Crystal; Space group; Case; Theory; Result; observed
Co3Si; I4/mmm, no. 139; -; GGA-PBEsol; calculated bandgap energy 0.00 eV; Co3Si (phase not stated): band gap = 0 eV (metallic, no gap)
zircon GdVO4; -; germanium at the oxygen position (Ge_O), 1 in 24; GGA-PBEsol; "calculated largest eigenvalue gap in the neighborhood of the Fermi level 1.530 eV; calculated occupied-unoccupied gap 0.000 eV"; -